DFT results

r²SCAN+rVV10 gives C10H8CaF4O6 [C2/c] a DOS effective mass md* of the conduction band of 3.5 m_0, a Nc at 300 K of 1.7e+20 per cm³, a spacing of the two lowest CBs of 0.11 eV, an effective hole mass for density of states calculations of 18 m_0, a Nv at 300 K of 2e+21 per cm³ and a VB1–VB2 splitting of 0.00 eV.
r²SCAN+U gives monoclinic RhNiSr2O6 [P21/c, no. 14] a total magnetic moment per atom of 0.00 μ_B/atom.
hybrid DFT (HSE06) predicts that trigonal Li2PtO6H6 [P-3, no. 147] has a theoretical smallest direct gap of 4.56 eV, a theoretical Eg^SOC of 4.52 eV and a theoretical lowest direct energy gap with spin–orbit effects of 4.56 eV.
r²SCAN+rVV10 gives tetragonal BiCa2Sb2 [P4/mbm, no. 127] a number of 6s electrons per bismuth atom in filled states of 1.9, an occupied Bi 6s band center relative to the Fermi level of -10.70 eV, a number of 6p electrons per bismuth atom in filled states of 3.3, an occupied Bi 6p band center relative to the Fermi level of -2.52 eV, a number of 5s electrons per antimony atom in filled states of 1.8 and an occupied Sb 5s band center relative to the Fermi level of -8.65 eV.
DFT (r2SCAN) predicts that monoclinic IrRhNi2 [Cm, no. 8] has a total magnetic moment per atom of 0.41 μ_B/atom.
DFT (r2SCAN) gives CrPd3Pt12 [P4/mmm] a Bader partial charge averaged over Cr sites of 1.22 e, a Bader partial charge averaged over Pd sites of 0.18 e and a Bader partial charge averaged over Pt sites of -0.15 e.
DFT (r2SCAN) predicts that tetragonal SnGaRh4Mg2 [P4/mmm, no. 123] has a Re(ε) at 633 nm of 0.71 and an imaginary permittivity ε″ at 633 nm of 19.
r²SCAN+rVV10 predicts that orthorhombic TlLiTeSe3 [Cmcm, no. 63] has a cell volume per atom of 25.0 Å³ per atom.
r²SCAN shifted to the HSE06 gap gives monoclinic BaSeO4 [P21/c, no. 14] a long-wavelength index of refraction of 1.71, a high-frequency relative permittivity of 2.91, a RI at 589 nm of 1.72, a birefringence Δn at long wavelengths of 0.033, a Δn(589 nm) of 0.034 and an Abbe number (νd) of 58.
DFT (r2SCAN) predicts that tetragonal GaZn2Nb [P4/mmm, no. 123] has an absorptive part ε2 of the interband dielectric function averaged from 800 to 2500 nm of 11.
r²SCAN+rVV10 gives monoclinic In2(C2O4)3·6H2O [P21/c, no. 14] an electron effective mass along the b axis of 3.9 m_0, an electron effective mass along a direction 21° from [10−1] of 9.4 m_0 and an electron effective mass along a direction 17° from [101] of 17 m_0.
DFT (r2SCAN) gives orthorhombic SnSr2O4 [Cmce, no. 64] a number of 5s electrons per tin atom in filled states of 0.6, an occupied Sn 5s band center relative to the valence band maximum of -6.17 eV, a number of 5p electrons per tin atom in filled states of 0.9, an occupied Sn 5p band center relative to the valence band maximum of -3.37 eV, a number of 2p electrons per oxygen atom in filled states of 5.2 and an occupied O 2p band center relative to the valence band maximum of -1.36 eV.
DFT (r2SCAN) predicts that monoclinic ZnRh2Ni4 [C2/m, no. 12] has a Bader partial charge averaged over Ni sites of 0.08 e, a Bader partial charge averaged over Rh sites of -0.34 e and a Bader partial charge averaged over Zn sites of 0.38 e.
DFT (r2SCAN) gives orthorhombic Bi2Au2Mg5 [Cmce, no. 64] a bare Drude plasma energy of 3.53 eV, a lowest unscreened intraband plasma energy over electric-field directions of 3.33 eV, a lowest plasmon energy ħω_pl of 11.48 eV, a −ε′/ε″ (633 nm) of 0.38, a solar absorptance of an opaque sample of 32 % and a T_vis of a 10 nm film of 16 %.
DFT (r2SCAN) predicts that orthorhombic PdNi [Cmcm, no. 63] has a total magnetic moment per atom of 0.56 μ_B/atom.
DFT (r2SCAN) gives tetragonal PdRhTa2 [I4/mmm, no. 139] a shear modulus G of 80.5 GPa, an elastic modulus (E) of 217 GPa, a Poisson's ratio (μ) of 0.35, a density of 15 g/cm³, a bulk modulus of 240 GPa and a universal anisotropy index A^U of 3.4.
r²SCAN+rVV10 predicts that monoclinic CdCa2BaBr8 [P2/m, no. 10] has a VB1–VB2 splitting of 0.06 eV.
r²SCAN+rVV10 gives Ba2OI2 [Ibam] a mean Bader basin volume V_Bader of Ba of 28.3 Å3, a mean Bader basin volume V_Bader of O of 16.4 Å3 and a mean Bader basin volume V_Bader of I of 52.1 Å3.
DFT (r2SCAN) predicts that tetragonal In6AuLa [P4/mmm, no. 123] has an electric field gradient (EFG) Vzz at lanthanum nuclei of 3.11 ×10²¹ V/m², a La quadrupolar asymmetry parameter ηQ of 0.00, an absolute value of the nuclear quadrupole coupling constant of lanthanum of 15.5 MHz and a La NQR frequency ν_NQR (highest line) of 3.32 MHz.
DFT (r2SCAN) gives orthorhombic BiAu10La [Pmmm, no. 47] an absolute value of the nuclear quadrupole coupling constant of bismuth of 256 MHz and a Bi NQR frequency ν_NQR (highest line) of 42.6 MHz.
r²SCAN+rVV10 shifted to the HSE06 gap predicts that monoclinic RbCsAsH [Cm, no. 8] has a long-wavelength index of refraction of 2.20, a high-frequency relative permittivity of 4.86, a RI at 589 nm of 2.53, a birefringence Δn at long wavelengths of 0.079, a Δn(589 nm) of 0.394 and an E_onset (direct absorption, α = 1/μm) of 2.03 eV.
DFT (r2SCAN) gives monoclinic Ta5TiC3 [C2/m, no. 12] a Bader partial charge averaged over Ti sites of 1.43 e, a Bader partial charge averaged over Ta sites of 1.02 e and a Bader partial charge averaged over C sites of -2.18 e.
r²SCAN+rVV10 predicts that tetragonal Ca4Sb2N [I4/mmm, no. 139] has a g(EF) of 0.41 per eV per atom.
DFT (r2SCAN) gives tetragonal Ru2Y3Ge [P4/mmm, no. 123] a bare plasma frequency ωpl of 4.72 eV, an RMS Fermi velocity of 6.81 ×10⁵ m/s, a ρλ of 15.9 ×10⁻¹⁶ Ω m², a smallest principal plasma frequency of 3.59 eV, a largest intraband plasma frequency of 5.19 eV and a ρ × λ (best axis) of 13.4 ×10⁻¹⁶ Ω m².